{"compound": "AlRh2Zr", "space_group": "#139", "method": "r2SCAN", "Rh 4d orbital occupancy per atom": 8.3, "centroid of the occupied Rh 4d PDOS (EF = 0) [eV]": -3.22, "Zr 4d orbital occupancy per atom": 2.9, "centroid of the occupied Zr 4d PDOS (EF = 0) [eV]": -3.41, "Al 3p orbital occupancy per atom": 2.2, "centroid of the occupied Al 3p PDOS (EF = 0) [eV]": -3.66}
{"compound": "Cu3NiCr8S16", "space_group": "R3m", "method": "r2SCAN", "Cu 3d orbital occupancy per atom": 9.6, "centroid of the occupied Cu 3d PDOS (EF = 0) [eV]": -2.23, "Ni 3d orbital occupancy per atom": 8.5, "centroid of the occupied Ni 3d PDOS (EF = 0) [eV]": -2.44, "Cr 3d orbital occupancy per atom": 4.7, "centroid of the occupied Cr 3d PDOS (EF = 0) [eV]": -2.28}
{"compound": "Ce2K3Se6U", "space_group": "#12", "method": "r2SCAN+rVV10", "U 5f orbital occupancy per atom": 3.2, "U 5f-band center vs. VBM (occupied states) [eV]": -0.12, "Se 4p orbital occupancy per atom": 4.8, "Se 4p-band center vs. VBM (occupied states) [eV]": -3.16}
{"compound": "SrAu2Si2", "space_group": "P4/nmm", "method": "r2SCAN", "Au 5d orbital occupancy per atom": 9.6, "centroid of the occupied Au 5d PDOS (EF = 0) [eV]": -5.56, "Si 3p orbital occupancy per atom": 3.2, "centroid of the occupied Si 3p PDOS (EF = 0) [eV]": -3.46}
{"compound": "CV3Zr", "space_group": "#62", "method": "r2SCAN", "Zr 4d orbital occupancy per atom": 3.1, "centroid of the occupied Zr 4d PDOS (EF = 0) [eV]": -1.64, "V 3d orbital occupancy per atom": 3.9, "centroid of the occupied V 3d PDOS (EF = 0) [eV]": -1.52, "C 2p orbital occupancy per atom": 3.4, "centroid of the occupied C 2p PDOS (EF = 0) [eV]": -3.91}
{"compound": "CrTiF6", "space_group": "C2/m", "method": "r2SCAN+U", "Cr 3d orbital occupancy per atom": 3.8, "Cr 3d-band center vs. VBM (occupied states) [eV]": -4.18, "Ti 3d orbital occupancy per atom": 1.9, "Ti 3d-band center vs. VBM (occupied states) [eV]": -3.69, "F 2p orbital occupancy per atom": 5.6, "F 2p-band center vs. VBM (occupied states) [eV]": -5.87}
{"compound": "HgGeSb2", "space_group": "I-42d", "method": "r2SCAN+rVV10", "Sb 5s orbital occupancy per atom": 1.7, "centroid of the occupied Sb 5s PDOS (EF = 0) [eV]": -9.67, "Sb 5p orbital occupancy per atom": 3.6, "centroid of the occupied Sb 5p PDOS (EF = 0) [eV]": -3.10}
{"compound": "Ir2S2Y7", "space_group": "#44", "method": "r2SCAN", "Y 4d orbital occupancy per atom": 2.0, "centroid of the occupied Y 4d PDOS (EF = 0) [eV]": -2.13, "Ir 5d orbital occupancy per atom": 8.1, "centroid of the occupied Ir 5d PDOS (EF = 0) [eV]": -2.74, "S 3p orbital occupancy per atom": 4.7, "centroid of the occupied S 3p PDOS (EF = 0) [eV]": -4.85}
{"compound": "GeMg2P2Rh5", "space_group": "#127", "method": "r2SCAN", "Rh 4d orbital occupancy per atom": 8.4, "centroid of the occupied Rh 4d PDOS (EF = 0) [eV]": -3.29, "Ge 4s orbital occupancy per atom": 1.4, "centroid of the occupied Ge 4s PDOS (EF = 0) [eV]": -9.74, "Ge 4p orbital occupancy per atom": 2.9, "centroid of the occupied Ge 4p PDOS (EF = 0) [eV]": -4.07}
{"compound": "Ru2Sc2Ti", "space_group": "#65", "method": "r2SCAN", "Sc 3d orbital occupancy per atom": 1.8, "centroid of the occupied Sc 3d PDOS (EF = 0) [eV]": -1.73, "Ti 3d orbital occupancy per atom": 2.7, "centroid of the occupied Ti 3d PDOS (EF = 0) [eV]": -2.49, "Ru 4d orbital occupancy per atom": 7.4, "centroid of the occupied Ru 4d PDOS (EF = 0) [eV]": -2.49}
{"compound": "Ba2RhSb", "space_group": "Amm2", "method": "r2SCAN+rVV10", "Ba 5p orbital occupancy per atom": 6.0, "centroid of the occupied Ba 5p PDOS (EF = 0) [eV]": -14.12, "Rh 4d orbital occupancy per atom": 8.9, "centroid of the occupied Rh 4d PDOS (EF = 0) [eV]": -1.66, "Sb 5s orbital occupancy per atom": 1.7, "centroid of the occupied Sb 5s PDOS (EF = 0) [eV]": -9.28}
{"compound": "Ga16La4Rh3", "space_group": "#123", "method": "r2SCAN", "Ga 4s orbital occupancy per atom": 1.1, "centroid of the occupied Ga 4s PDOS (EF = 0) [eV]": -6.18, "Ga 4p orbital occupancy per atom": 1.9, "centroid of the occupied Ga 4p PDOS (EF = 0) [eV]": -3.13}